Computed values

crystal	symmetry	case	method	remark	result
PtCu3Sn4	P2/m	+1% biaxial strain in the (010) plane	r²SCAN+SOC	-	density of states N(E) averaged over approximately E$_{F}$ ± 0.2 eV 0.350 states/eV per atom
BiFe$_{6}$Ga	No. 187	spin polarization neglected	PBEsol	-	density of states N(E) averaged over approximately E$_{F}$ ± 0.2 eV 2.561 states/eV per atom; E − E$_{FM}$ (reference started ferromagnetic) 327.3 meV per Fe atom
Nb$_{3}$Si$_{4}$Ta$_{3}$	No. 38	biaxial ε$_{∥}$ = -0.8%, (001) plane	PBE	-	density of states N(E) averaged over approximately E$_{F}$ ± 0.2 eV 0.627 states/eV per atom; strain-induced change in total energy 2.499 meV per atom; average in-plane stress (σ$_{xx}$ + σ$_{yy}$)/2 (tensile > 0) -3.035 GPa
As$_{3}$Bi$_{2}$I$_{3}$Sc$_{2}$	No. 12	-	PBE+D3(BJ)	-	density of states N(E) averaged over approximately E$_{F}$ ± 0.2 eV 0.167 states/eV per atom
O$_{3}$RuV	No. 155	-	PBE	-	density of states N(E) averaged over approximately E$_{F}$ ± 0.2 eV 0.516 states/eV per atom; degree of spin polarisation around E$_{F}$ 78.25 %; highest spin magnetic moment among all atomic sites 1.057 μB
B$_{2}$FeNi	No. 38	uniaxial [010] strain of -2.4%	PBE	-	density of states N(E) averaged over approximately E$_{F}$ ± 0.2 eV 0.413 states/eV per atom; average Fermi velocity 3.159 10⁵ m/s; degree of spin polarisation around E$_{F}$ 11.76 %; highest spin magnetic moment among all atomic sites 0.939 μB
NbO$_{4}$W	No. 65	-	PBE	doubtful: the average over energy may be far from the value at the Fermi level itself, and can even change the other way	density of states N(E) averaged over approximately E$_{F}$ ± 0.2 eV 0.498 states/eV per atom
ZrNi2	Fd-3m	at 1.5 GPa	AM05	-	density of states N(E) averaged over approximately E$_{F}$ ± 0.2 eV 1.021 states/eV per atom
Si$_{4}$V$_{3}$Zr	No. 6	-	PBE	-	density of states N(E) averaged over approximately E$_{F}$ ± 0.2 eV 0.789 states/eV per atom
double hexagonal close-packed lanthanum	-	initial structure: P63/mmc	PBE	-	density of states N(E) averaged over approximately E$_{F}$ ± 0.2 eV 1.675 states/eV per atom
AgMo	No. 65	-	revTPSS	-	density of states N(E) averaged over approximately E$_{F}$ ± 0.2 eV 0.670 states/eV per atom; average Fermi velocity 5.669 10⁵ m/s
Mo2CoNi	P2/m	on the lattice of Fe2CoNi	PBEsol	-	density of states N(E) averaged over approximately E$_{F}$ ± 0.2 eV 1.089 states/eV per atom; average Fermi velocity 2.969 10⁵ m/s
CMoNTi$_{3}$	No. 44	-	AM05	-	density of states N(E) averaged over approximately E$_{F}$ ± 0.2 eV 0.491 states/eV per atom
Si (silicon)	No. 221	-	LDA	-	density of states N(E) averaged over approximately E$_{F}$ ± 0.2 eV 0.426 states/eV per atom; average Fermi velocity 13.14 10⁵ m/s
TaWC2	R-3m	-	rSCAN	-	density of states N(E) averaged over approximately E$_{F}$ ± 0.2 eV 0.364 states/eV per atom; average Fermi velocity 7.599 10⁵ m/s
AlCuTi$_{2}$	No. 123	biaxial ε$_{∥}$ = -1%, (001) plane	PBEsol	-	density of states N(E) averaged over approximately E$_{F}$ ± 0.2 eV 0.987 states/eV per atom